- trigonal YHf<sub>3</sub>N<sub>4</sub> [P-3m1, #164]: r2SCAN meta-GGA net magnetization 0.00 μ_B/atom